Calculated properties

formula; space group; system; theory; calculated band gap [eV]
Ta10Ge7; P-31m; (10-10) surface, 13.4 Å thick; HSE06; 0.0
PdK2S2; Pbam; -; r²SCAN; 1.3
AlDyO3 perovskite; -; -; HSE06; 6.1
TiPt4; -; (001) film, about 14 Å thick (on the ordered crystal's own axes), with Ni for the outermost Pt; PBEsol; 0.0
Sb5Se8; F-43m; (001) surface, 17.5 Å thick; HSE06; 0.0
Al3PtFe2; P4/mmm; -; PBEsol+DMFT; 0.0
Ba2PtPd; P21/m; -; SG4; 0.0
V2Nb2C3; C2/m; (110) surface, 8.7 Å thick; r²SCAN; 0.0
Sc2SeS; R3m; (11-20) surface, 10.9 Å thick; HSE06; 0.0
TaMo5; P-3m1; (10-10) surface, 15.5 Å film; HSE06; 0.0
PtCaH4; Immm; (100) surface, 11.6 Å thick; LDA; 1.2
Ni2SiGe; P2_1; -; r²SCAN; 0.0